Calculated properties

formula & symmetry & case & method & result \\
\hline
AgAl$_{5}$ & P$\bar{6}$2m & - & LDA & density of electronic states g(E) within roughly 0.2 eV on either side of the Fermi level 0.402 states/eV per atom \\
Ti3Al5 & Pmm2 & on the lattice of Cu3Al5 & MS-B86bl & density of electronic states g(E) within roughly 0.2 eV on either side of the Fermi level 0.821 states/eV per atom \\
Ba$_{2}$CoAuN & P4/mmm & under 4.5 GPa pressure & r2SCAN & density of electronic states g(E) within roughly 0.2 eV on either side of the Fermi level 0.415 states/eV per atom \\
TaPtCuAl & F$\bar{4}$3m & - & MS2 & density of electronic states g(E) within roughly 0.2 eV on either side of the Fermi level 0.487 states/eV per atom; mean magnitude of the group velocity on the Fermi surface 4.717 10⁵ m/s \\